Formula  Space group  Functional  Result
cubic Rb$_{2}$S  -  r2SCAN+rVV10  theoretical minimum direct band gap 2.69 eV
BaBiAuTe3  P21/m  r2SCAN+rVV10  normalized first moment of the occupied Au 5d projected density of states about the VBM -4.00 eV; Te 5s PDOS per atom integrated over occupied states 1.9; normalized first moment of the occupied Te 5s projected density of states about the VBM -11.12 eV; Te 5p PDOS per atom integrated over occupied states 4.7; normalized first moment of the occupied Te 5p projected density of states about the VBM -2.59 eV
Ca$_{4}$C$_{3}$S  R3m, rhombohedral  r2SCAN+rVV10  average Ca Bader charge 1.16 e; average C Bader charge -1.02 e; average S Bader charge -1.59 e
ThMgZn$_{4}$ intermetallic  P6/mmm, hexagonal  DFT (r2SCAN)  ΔE$_{f}$ -0.29 eV/atom
Mg14NiCrO16  Pmmm  r2SCAN+U  total magnetic moment per atom 0.00 μ_B/atom
YPd$_{6}$Al intermetallic  P4/mmm, tetragonal  DFT (r2SCAN)  average atomic basin volume of yttrium from Bader analysis 13.1 Å3; average atomic basin volume of palladium from Bader analysis 17.7 Å3; average atomic basin volume of aluminum from Bader analysis 7.6 Å3
barium gallium aluminum selenide (BaGaAlSe$_{4}$)  P4/nbm, tetragonal  r2SCAN+rVV10  bulk modulus B 33 GPa
Zr$_{4}$MoZn$_{3}$ intermetallic  P4/mmm, tetragonal  DFT (r2SCAN)  Re(ε) at 633 nm 5.9; dielectric loss factor ε″ at 633 nm wavelength 21
La6SbSe3S2  C2/m  r2SCAN+rVV10  density of states at the Fermi level with spin-orbit coupling 0.53 per eV per atom
CsAu$_{3}$Ga$_{2}$ intermetallic  Pnma, orthorhombic  DFT (r2SCAN)  unscreened intraband plasma energy 2.98 eV; lowest of the three principal unscreened plasma energies 1.98 eV; LSPR quality factor −ε′/ε″ (λ = 633 nm) 0.12; opaque-surface solar absorptance α$_{sol}$ 42 %; T$_{lum}$ (film thickness 10 nm) 28 %; width of the energy range where the principal components of Re ε differ in sign 0.00 eV
Fe$_{2}$Ni$_{9}$Ga intermetallic  P4/mmm, tetragonal  DFT (r2SCAN)  plasma energy ħω_p 4.91 eV; RMS Fermi velocity 4.62 ×10⁵ m/s; ρλ 12.1 ×10⁻¹⁶ Ω m²; minimum plasma frequency 4.60 eV; largest principal value of ω$_{p}$ 5.05 eV; best-axis ρλ 11.4 ×10⁻¹⁶ Ω m²
Sc3Ni2Ge3  Cmcm  DFT (r2SCAN)  unscreened intraband plasma energy 2.63 eV; lowest of the three principal unscreened plasma energies 2.07 eV; lowest bulk plasmon energy 16.54 eV; opaque-surface solar absorptance α$_{sol}$ 49 %; T$_{lum}$ (film thickness 10 nm) 27 %; width of the energy range where the principal components of Re ε differ in sign 0.00 eV
alpha-B$_{6}$O  -  DFT (r2SCAN)  electron DOS mass m$_{de}$ 0.33 m0; conduction-band effective DOS at room temperature 4.8e+18 per cm³; E$_{CB2}$ − E$_{CB1}$ 2.41 eV; hole effective mass 0.54 m0; hole density-of-states effective mass 0.87 m0; 300 K effective density of valence-band states N$_{V}$ 2e+19 per cm³
SrRhSn$_{5}$ intermetallic  P4/mmm, tetragonal  DFT (r2SCAN)  average atomic basin volume of strontium from Bader analysis 18.3 Å3; average atomic basin volume of rhodium from Bader analysis 21.0 Å3; average atomic basin volume of tin from Bader analysis 27.4 Å3
AgHfGeO$_{5}$  C2/c, monoclinic  DFT (r2SCAN)  shortest Ge–O distance 1.73 Å; shortest Hf–O distance 2.05 Å; shortest Ag–O distance 2.13 Å
MgAg$_{3}$ intermetallic  P6$_{3}$/mmc, hexagonal  DFT (r2SCAN)  ε$_{2}$^inter(0.5 eV) 31; ε$_{2}$^inter(0.75 eV) 18; ε$_{2}$^inter(1 eV) 35; ε$_{2}$^inter(1.25 eV) 27; ε$_{2}$^inter(1.5 eV) 10; ε$_{2}$^inter(2 eV) 3.2